Calculated properties

| compound | space group | system | functional | remark | lowest principal value of the migration dipole tensor, P_saddle − ⟨P_ground⟩ with the ground state averaged over its orientations (positive when it dilates the lattice) [eV] | intermediate principal component of the activation elastic dipole, saddle point minus orientation-averaged ground state (positive if it expands the crystal) [eV] | highest principal value of the activation elastic dipole tensor (saddle point minus orientation-averaged ground state, positive for expansion) [eV] |
|---|---|---|---|---|---|---|---|
| HfO2 | Pca21 | Sn migration by the interstitial mechanism, path: the lowest for long-range travel along one line, charge +4 | r²SCAN | depends on the cell's size; not checked against measurements | -22.4 | -3.0 | 17.4 |